DFT results

SrS(100)/RbSmS2(0001) stack; r2SCAN+rVV10 with HSE06 band edges (remark: 4f levels left out); band offset VBM(SrS) − VBM(RbSmS2): -2.61 eV; band offset CBM(SrS) − CBM(RbSmS2): -2.28 eV
KCl(100) on a rhombohedral Al2O3(01-12) substrate; r2SCAN+rVV10; work of separation (WoS): 0.422 J/m²; d_min (film–substrate): 2.47 angstrom; interface dipole potential step ΔV: -1.59 eV
LiF(100) on a LaOF(001) substrate; r2SCAN+rVV10; work of separation (WoS): 0.537 J/m²; d_min (film–substrate): 1.87 angstrom; interface dipole potential step ΔV: -1.08 eV
tetragonal ordered Hf0.875Zr0.125O2 (P-42m); r2SCAN; average volume per atom: 14.1 Å^3/atom